Calculated properties

## AgAlSeTe (Cc), -3.6% biaxial strain in the (001) plane, other dimensions held
HSE06@PBE results
computed E_gap: 2.2 eV

## Ge₃Si₇Sn₄ (R3m, No. 160), at 1.5 GPa
r2SCAN results
relative volume variation: -2.111 %

## Fe₂Th (Fd3̄m, No. 227), spins alternating (001) planes
PBEsol results
density of states N(E) averaged over approximately E_F ± 0.2 eV: 1.685 states/eV per atom
largest atomic spin magnetic moment: 0.933 Bohr magnetons
total energy with respect to the ferromagnetically initialised solution: 87.23 meV per Fe atom

## FeNi₃ (Pmmn, No. 59), +1% biaxial strain in the (001) plane
PBE results
net spin moment: 1.2 μ_B/atom
expt.: unstrained FeNi3 (Cu3Au type, Pm-3m): saturation moment per atom 1.2 μB (ordered, approximate)

## SrMg2Bi2 (P-3m1), +1.2% uniaxial strain along [11-20]
PBE0@PBE results
computed E_gap: 1.7 eV

## GeMoSi (P2₁/m, No. 11), +1% uniaxial strain along [100]
PBEsol results
density of states N(E) averaged over approximately E_F ± 0.4 eV: 0.139 states/eV per atom

## O₆Ti₂Zr (Immm, No. 71)
PBE results
mean atomic volume: 10 Å3/atom

## CdHgTe₃Zn (P3m1, No. 156)
r2SCAN+D3(BJ) results
remark: doubtful: it includes the strain energy of another functional's geometry
heat of formation: -0.4 eV per atom

## HfWO5 (I4mm), at 6 GPa
PBE results
lattice parameter a: 5.298 Å
unit-cell parameter c: 9.322 Å
mass density: 5.614 g/cm3
avg. NN distance r_NN: 1.856 Å
minimum distance from Hf to its nearest neighbors: 1.950 Å
longest center-to-vertex distance in the Hf coordination polyhedron: 1.996 Å

## O₆Pb₂TiZr (P4mm, No. 99), +2.4% biaxial strain in the (110) plane, other dimensions held
PBEsol results
remark: doubtful
electron band mass: 0.83 m0

## As₂Br₂TaV, ultrathin sheet, +0.5% biaxial strain in its plane
PBEsol results
remark: doubtful
E_vac − E_F: 4.0 eV

## La₂O₄Zn (I4/mmm, No. 139)
MACE-MPA-0 (machine-learned potential) results
heat of formation: -2.9 eV per atom

## AuInSn (Cm, No. 8)
LDA results
minimum distance from Au to its nearest neighbors: 2.800 Å
longest center-to-vertex distance in the Au coordination polyhedron: 2.868 Å

## InLiTe₂ (R3m, No. 160), -1% biaxial strain in the (0001) plane
PBE results
mean atomic volume: 34 Å3/atom

## CGeSn₂ (Pmm2, No. 25)
PET-OMAD-S (machine-learned potential) results
mean atomic volume: 22 Å3/atom

## Pt₄SrZr (F4̄3m, No. 216)
PET-OMat-S (machine-learned potential) results
C11: 215.9 GPa
C12: 122.4 GPa
C44: -79.02 GPa